Q: What does HSE06 give for a neutral H vacancy (site 3 of 3) in BaH4O3 [Pmc21] (32-atom cell, from the pure elements)?
A: The E_form is 3.19 eV.